DFT results

O on As's site with added H near the interface of Al2O3 on As-terminated In0.5Ga0.5As(001) (4.4 Å deep in In$_{0.5}$Ga$_{0.5}$As, interface 1, top As-terminated In$_{0.5}$Ga$_{0.5}$As(001)/Al$_2$O$_3$ interface) was studied in DFT (r2SCAN) (remark: one site in one model; a metastable level in HSE06; its depth differs with its charge; the same calculation in HSE06 missed its lab check), where its trap energy E$_T$ − E$_V$ for the +2/+1 transition, with respect to the In$_{0.5}$Ga$_{0.5}$As valence band equals 0.03 eV.